DFT results

| formula | system | theory | remark | O vacancy filling energy relative to ½N$_{2}$ (q = 0 empty, q = -1 filled, E$_{F}$ at the CBM, negative if exothermic) [eV] | O vacancy filling energy relative to ½N$_{2}$ (q = +2 empty, q = -1 filled, E$_{F}$ at the CBM, negative if exothermic) [eV] |
|---|---|---|---|---|---|
| nitrogen incorporated in place of oxygen in the amorphous InGaZnO$_{4}$ network | at an O site originally bonded to In at 2.05 Å, In at 2.06 Å, In at 2.12 Å | r²SCAN | a learned potential made the glass; not checked against measurements, and a related check on crystals missed; one site in one model | 0.84 | 1.27 |